* AlN(10-10) fully covered with Al–NH2 and N–H groups (one adsorbate per top-layer Al or N), band of the Hf-N stretch of NH bonded to Al and Hf (mixed with the Hf-N stretch of NH2 bonded to Hf; one mode per cell) at the reacting site before the step N-H* + N-Hf(NH2)3* → (N)2Hf(NH2)2* + NH3 (earlier: HfCl4 binds at N-H and loses Cl as HCl, then NH3 replaces the grafted group's Cl with NH2, releasing HCl (three times)), cell covering 0.9 square nanometres: r2SCAN+rVV10 (remark: less sure, as it couples to atoms that were held) fraction of the band's vibrational character from the assigned motion 38 %